Simulation summary

MnAu3 intermetallic (space group Pmmn)
functional: r2SCAN
local magnetic moment on Mn: 4.31 μ_B

C12H16O6 (space group P-1)
functional: r²SCAN+rVV10 shifted to the HSE06 gap
refractive index n for 589 nm light polarised at 44° to the c axis: 1.54
refractive index n for 589 nm light polarised at 51° to the c axis: 1.56
589 nm refractive index along an indicatrix axis inclined at 35° to a: 1.66

CuReCl6 (space group C2/m)
functional: HSE06
calculated VBM–CBM gap: 1.2 eV

C12H10B2N2O2 (space group P2_1/c)
functional: r²SCAN+rVV10
electron effective mass: 3.60 m_0

Sr2IrCuAl4 (space group Amm2)
functional: r2SCAN
⟨q_Bader⟩(Sr): 1.33 e
⟨q_Bader⟩(Ir): -4.20 e
⟨q_Bader⟩(Cu): -2.37 e
⟨q_Bader⟩(Al): 0.98 e

CdAg2SiSe2S2 (space group C2)
functional: r2SCAN
modulus of rigidity (G): 15.8 GPa
modulus of elasticity: 43.4 GPa
Poisson coefficient: 0.37
crystallographic density D_x: 5.03 g/cc
bulk modulus: 56.1 GPa
A^U: 0.51

SrPd2F6 (strontium palladium fluoride) (space group C2/m)
functional: r²SCAN with spin–orbit coupling
SOC-corrected r2SCAN band gap: 0.53 eV

Ce4Tm11S22 (cerium thulium sulfide) (space group C2/m)
functional: r2SCAN
net magnetic moment excluding Tm 4f moments: 0.00 μB per formula unit

Na2Sr3NpS6 (space group C2/m)
functional: r²SCAN+rVV10
ΔH_f: -2.1 eV per atom

YSb4Te7 (space group P-3m1)
functional: r²SCAN+rVV10
real dielectric function ε_1(633 nm): 15
imaginary dielectric function ε_2(633 nm): 34

TiCsPS5 (space group P-1)
functional: r²SCAN+rVV10
occupied S 3p band center relative to the valence band maximum: -2.10 eV

TbGaTeO6 (space group P312)
functional: r2SCAN
effective mass of electrons in the (001) plane: 0.47 m_0
electron effective mass along the c axis: 0.51 m_0

C14H18O4 (space group P21)
functional: r²SCAN+rVV10
atomic volume: 9 Å3/atom

Sc2Zr3Al3 (space group Pm)
functional: r2SCAN
DOS at E_F: 0.60 per eV per atom

Ca2Rh3AuSn4 intermetallic (space group P-4m2)
functional: r2SCAN
number of electrons in occupied 4d states per Rh atom: 8.6
E_F-referenced center of mass of the occupied Rh 4d partial DOS: -2.31 eV
number of electrons in occupied 5d states per Au atom: 9.6
E_F-referenced center of mass of the occupied Au 5d partial DOS: -5.30 eV
number of electrons in occupied 5s states per Sn atom: 1.5
E_F-referenced center of mass of the occupied Sn 5s partial DOS: -7.86 eV

MnOF (space group C2)
functional: r²SCAN+U
atomic volume: 11 Å3/atom